Computed values

Within DFT (PBEsol), NbWCo4 in F-43m (remark: doubtful: the cell and its end members may not have kept one structure) is found to have a ΔH_mix relative to NbCo2 (Fd-3m) and WCo2 (Fd-3m) of 16.06 meV per atom.